DFT results

HSE06 run on GaAlAsSb (R3m), Pb substituting for Ga (next to 4 As), 1 in 8 finished: calculated highest occupied to lowest unoccupied eigenvalue gap = 0.000 eV
r2SCAN+D3(BJ) run on CuAsSe2 (Pnma), two-dimensional crystal, thickness of 2 layers finished: cleaving energy = 0.65 J/m2
r²SCAN run on Be2HgZnSe4 (Cm) finished: a-axis lattice constant = 6.715 Å, cell length b = 3.878 Å, unit-cell parameter c = 13.15 Å, density = 5.817 g cm⁻³, average nearest-neighbor distance ⟨d_NN⟩ = 2.333 Å, mean nearest-neighbour (NN) distance of selenium for a coordination number of 4 = 2.417 Å
r2SCAN+D3(BJ) run on InGaSTe (R3m) finished: orientationally averaged effective hole mass (harmonic average) = 0.315 m_0